Calculated properties

At the RPBE//rev-vdW-DF2 level, the reaction HCOOH* → HCOO* + H* on Ru(10-15) precovered with 5.9 C2H5 per nm² (1.35 nm² cell) (remark: the layer has a lower arrangement that the search missed; the layer rearranges into a higher form than its reference, and a lower one may exist; the search may have missed a lower arrangement of the layer) shows a coverage-induced shift of the transition-state energy from its clean-surface value, both relative to the gas phase of 1.32 eV. According to rev-vdW-DF2, the reaction Rh(MeCp)(chd)* → Rh(chd)* + (MeCp)* on Rh(111) precovered with 7.6 CO per nm² (1.57 nm² cell, chd: 1,3-cyclohexadiene) (remark: this method missed its lab check on clean surfaces' barriers; the clean surface's value is doubtful; the saddle is mainly another motion than the bond's breaking) has a coverage-induced shift of the transition-state energy from its clean-surface value, both relative to the gas phase of -0.71 eV. At the optB88-vdW//rev-vdW-DF2 level, the H2O2* → 2 OH* reaction on the (111) facet of Ir carrying 1.9 EtCp ligands per nm² (A = 1.61 nm²) (remark: the same calculation in rev-vdW-DF2 missed its lab check on clean surfaces' barriers; it binds differently on the clean surface; the clean surface's cell may differ in width) shows a coverage-induced shift of the transition-state energy from its clean-surface value, both relative to the gas phase of -0.15 eV. According to r2SCAN+rVV10//rev-vdW-DF2, the decomposition of surface-bound MoO2F2 to surface-bound MoOF2 and O on Mo(110) with 10.7 coadsorbed NH per nm² (A = 1.12 nm²) (remark: the same calculation in rev-vdW-DF2 missed its lab check on clean surfaces' barriers; the barrier may be too high, as the path starts above the reactants' lowest state; the saddle has no imaginary mode on a rigid slab; the layer rearranges into a higher form than its reference, and a lower one may exist; the clean surface was searched harder than the layer; the saddle is mainly another motion than the bond's breaking) has a coverage-induced shift of the transition-state energy from its clean-surface value, both relative to the gas phase of 1.97 eV. According to RPBE//rev-vdW-DF2, the cleavage of SiH2I2* into SiHI2* and H* on the (100) face of Co/Si-terminated CoSi predosed with 2.6 acac per square nanometre (1.56 nm² cell, acac: acetylacetonate) (remark: the clean surface's cell may differ in width; the clean surface's value is doubtful) has a coverage-induced shift of the transition-state energy from its clean-surface value, both relative to the gas phase of 0.97 eV. At the RPBE//rev-vdW-DF2 level, HI* decomposition into H* + I* on nickel/silicon-terminated NiSi(111) with 6.0 I per nm² already adsorbed (A = 1.16 nm²) (remark: the clean surface was searched harder than the layer; the clean surface's value is doubtful) shows a coverage-induced shift of the transition-state energy from its clean-surface value, both relative to the gas phase of 1.20 eV. According to RPBE//rev-vdW-DF2, SiH3N(CH3)2* dissociation to SiH2N(CH3)2* and H* on C6H6-precovered (1.7 nm⁻²), Si-terminated C54-TiSi2(111) (A = 1.82 nm²) (remark: the clean surface's cell may differ in width) has a coverage-induced shift of the transition-state energy from its clean-surface value, both relative to the gas phase of 0.04 eV. At the rev-vdW-DF2 level, the reaction AlH3(N(CH3)3)* → AlH3* + N(CH3)3* on Al-terminated Al3Ta(110) precovered with 5.7 I per nm² (A = 1.4 nm²) (remark: this method missed its lab check on clean surfaces' barriers; the surface itself rearranges; the layer rearranges into a higher form than its reference, and a lower one may exist; only an estimate, as no saddle converged; it binds differently on the clean surface) shows a coverage-induced shift of the transition-state energy from its clean-surface value, both relative to the gas phase of 0.55 eV.